DFT results

Q: What does PBEsol give for tetragonal Pb₂CoV₅ (space group P4̄m2) (remark: doubtful: the average over energy may be far from the value at the Fermi level itself, and can even change the other way)?
A: The density of states N(E) averaged over approximately EF ± 0.2 eV is 0.932 states/eV per atom.